With r2SCAN, we obtain for a Ga atom (bonded to 4 O; 1.90 Å from the defect) at an O vacancy with two H 4.2 and 7.2 Å away (charge +2; as one H on metal and a hydroxyl; the missing O was bonded to 3 Ga; the metals nearest to the vacant site are Ga at 1.9 Å, Ga at 2.2 Å, Ga at 2.3 Å, Ga at 3.0 Å and Ga at 3.0 Å) in amorphous oxide of In and Ga in the atomic ratio 1:5 (remark: not checked against measurements; a learned potential made the glass; without the cell's charged background, about 0.2 eV higher per unit of positive charge; with the core hole its sign may differ) an initial-state ΔBE(Ga 1s) vs. the Ga mean in the defect-free film of 0.43 eV and a defect-induced initial-state shift in the Ga 1s binding energy of the same atom of 0.48 eV. Calculations on a Ga atom (bonded to 4 O; 3.62 Å from the defect) at an O vacancy holding two H (charge 0; as two H on metals; the missing O was bonded to 1 In, 1 Ga and 1 Zn; nearest metals Zn at 1.8 Å, Ga at 2.1 Å, In at 2.6 Å, Ga at 3.1 Å and Ga at 3.2 Å) in non-crystalline In–Ga–Zn oxide with [In]:[Ga]:[Zn] = 1:2:1 with r2SCAN (remark: not checked against measurements; a learned potential made the glass; with the core hole its sign may differ) yield an initial-state ΔBE(Ga 1s) vs. the Ga mean in the defect-free film of -0.28 eV and a defect-induced initial-state shift in the Ga 1s binding energy of the same atom of -0.13 eV. Calculations on a Ga atom (bonded to 4 O; 3.59 Å from the defect) at interstitial H (charge -1; as H on metal; nearest metals Ga at 1.6 Å, Zn at 1.7 Å, Zn at 2.7 Å, Ga at 2.7 Å and Ga at 3.2 Å) in amorphous oxide of Ga and Zn in the atomic ratio 1:1 with r2SCAN (remark: not checked against measurements; a learned potential made the glass; usually not the lowest form at this charge; includes a lasting rearrangement of the glass; without the cell's charged background, about 0.2 eV higher per unit of positive charge; with the core hole its sign may differ) yield an initial-state ΔBE(Ga 1s) vs. the Ga mean in the defect-free film of -0.01 eV and a defect-induced initial-state shift in the Ga 1s binding energy of the same atom of 0.12 eV. Calculations on a Ga atom (bonded to 5 O; to 4 O without the defect; 2.47 Å from the defect) at interstitial H (charge -1; as a hydroxyl; nearest metals Ga at 2.5 Å, Zn at 2.5 Å, Ga at 2.5 Å, Ga at 2.5 Å and Ga at 2.7 Å) in non-crystalline In–Ga–Zn oxide with [In]:[Ga]:[Zn] = 1:4:1 with r2SCAN (remark: not checked against measurements; a learned potential made the glass; metals trap two of the electrons, and in HSE06 such forms are almost never as stable as charge +1; includes a lasting rearrangement of the glass; without the cell's charged background, about 0.2 eV higher per unit of positive charge; with the core hole its sign may differ) yield an initial-state ΔBE(Ga 1s) vs. the Ga mean in the defect-free film of 0.09 eV and a defect-induced initial-state shift in the Ga 1s binding energy of the same atom of -0.38 eV. Calculations on a Ga atom (bonded to 4 O; 3.53 Å from the defect) at an O vacancy (charge 0; the missing O was bonded to 2 In and 2 Ga; nearest metals Ga at 1.7 Å, Ga at 1.8 Å, In at 2.0 Å, In at 2.4 Å and In at 3.5 Å) in non-crystalline In–Ga–Zn oxide with [In]:[Ga]:[Zn] = 3:2:1 with r2SCAN (remark: not checked against measurements; a learned potential made the glass; includes a lasting rearrangement of the glass; with the core hole its sign may differ) yield an initial-state ΔBE(Ga 1s) vs. the Ga mean in the defect-free film of 0.35 eV and a defect-induced initial-state shift in the Ga 1s binding energy of the same atom of 0.13 eV. With r2SCAN, we obtain for a Ga atom (bonded to 4 O; 3.96 Å from the defect) at interstitial H (charge +1; as a hydroxyl; nearest metals Ga at 2.3 Å, Ga at 2.6 Å, Ga at 2.7 Å, Ga at 3.1 Å and Ga at 3.3 Å) in amorphous oxide of Ga and Zn in the atomic ratio 2:1 (remark: not checked against measurements; a learned potential made the glass; includes a lasting rearrangement of the glass; without the cell's charged background, about 0.2 eV higher per unit of positive charge; with the core hole its sign may differ) an initial-state ΔBE(Ga 1s) vs. the Ga mean in the defect-free film of -0.07 eV and a defect-induced initial-state shift in the Ga 1s binding energy of the same atom of 0.06 eV. Calculations on a Ga atom (neighbours O at 1.79, 1.83, 1.86 and 1.94 Å; nearest metal Ga at 2.89 Å; 1.94 Å from the defect) at an O vacancy (charge +2; the missing O was bonded to 3 Ga; nearest metals Ga at 1.9 Å, Ga at 2.1 Å, Ga at 2.4 Å, Ga at 3.5 Å and Ga at 3.5 Å) in amorphous Ga2O3 with r2SCAN (remark: not checked against measurements; a learned potential made the glass; without the cell's charged background, about 0.2 eV higher per unit of positive charge; with the core hole its sign may differ) yield an initial-state ΔBE(Ga 1s) vs. the Ga mean in the defect-free film of -0.03 eV and a defect-induced initial-state shift in the Ga 1s binding energy of the same atom of 0.66 eV. With r2SCAN, we obtain for a Ga atom (bonded to 4 O; 2.42 Å from the defect) at interstitial H (charge +1; as a hydroxyl; nearest metals Ga at 2.4 Å, Ga at 2.4 Å, Ga at 3.0 Å, Ga at 3.1 Å and In at 3.4 Å) in amorphous In-Ga oxide (In:Ga = 1:2) (remark: not checked against measurements; a learned potential made the glass; without the cell's charged background, about 0.2 eV higher per unit of positive charge; with the core hole its sign may differ) an initial-state ΔBE(Ga 1s) vs. the Ga mean in the defect-free film of 0.53 eV and a defect-induced initial-state shift in the Ga 1s binding energy of the same atom of 0.73 eV. Calculations on a Ga atom (bonded to 4 O; 2.47 Å from the defect) at an O vacancy with one H 2.9 Å away (charge -1; as H on metal; the missing O was bonded to 3 In; the metals nearest to the vacant site are In at 1.9 Å, In at 1.9 Å, In at 2.0 Å, Zn at 2.9 Å and Ga at 3.5 Å) in a-InGaZnO$_{4}$ (cooling rate 3 K/ps) with r2SCAN (remark: not checked against measurements; a learned potential made the glass; metals trap two of the electrons, and in HSE06 such forms are almost never as stable as charge +1; includes a lasting rearrangement of the glass; without the cell's charged background, about 0.2 eV higher per unit of positive charge; with the core hole its sign may differ) yield an initial-state ΔBE(Ga 1s) vs. the Ga mean in the defect-free film of 0.04 eV and a defect-induced initial-state shift in the Ga 1s binding energy of the same atom of -0.22 eV. Calculations on a Ga atom (bonded to 4 O; 3.66 Å from the defect) at an O vacancy holding two H (charge 0; as two H on metals; the missing O was bonded to 2 Ga and 2 Zn; nearest metals Zn at 1.9 Å, Ga at 2.0 Å, Ga at 2.1 Å, Zn at 2.4 Å and Zn at 3.4 Å) in amorphous In-Ga-Zn oxide (In:Ga:Zn = 1:3:2) with r2SCAN (remark: not checked against measurements; a learned potential made the glass; with the core hole its sign may differ) yield an initial-state ΔBE(Ga 1s) vs. the Ga mean in the defect-free film of -0.03 eV and a defect-induced initial-state shift in the Ga 1s binding energy of the same atom of 0.06 eV. With r2SCAN, we obtain for a Ga atom (bonded to 4 O; 3.30 Å from the defect) at an O vacancy (charge +2; the missing O was bonded to 3 Ga; nearest metals Ga at 1.8 Å, Ga at 2.4 Å, Ga at 2.6 Å, Ga at 2.9 Å and Ga at 3.3 Å) in amorphous oxide of Ga and Zn in the atomic ratio 5:1 (remark: not checked against measurements; a learned potential made the glass; includes a lasting rearrangement of the glass; without the cell's charged background, about 0.2 eV higher per unit of positive charge; with the core hole its sign may differ) an initial-state ΔBE(Ga 1s) vs. the Ga mean in the defect-free film of 0.39 eV and a defect-induced initial-state shift in the Ga 1s binding energy of the same atom of 0.12 eV. Calculations on a Ga atom (bonded to 4 O; 3.16 Å from the defect) at interstitial H (charge +1; as a hydroxyl; nearest metals Ga at 2.5 Å, In at 2.6 Å, Ga at 2.7 Å, In at 2.9 Å and Ga at 2.9 Å) in non-crystalline In–Ga–Zn oxide with [In]:[Ga]:[Zn] = 2:3:1 with r2SCAN (remark: not checked against measurements; a learned potential made the glass; without the cell's charged background, about 0.2 eV higher per unit of positive charge; with the core hole its sign may differ) yield an initial-state ΔBE(Ga 1s) vs. the Ga mean in the defect-free film of -0.09 eV and a defect-induced initial-state shift in the Ga 1s binding energy of the same atom of -0.09 eV.